DFT results

Cu<sub>6</sub>ZnO<sub>8</sub> (Fm-3m, #225), -1.5% uniaxial deformation along [111] by SevenNet-l3i5 (machine-learned potential) → strain energy E<sub>s</sub> 0.641 meV atom⁻¹, uniaxial tensile stress (negative in compression) -1.085 GPa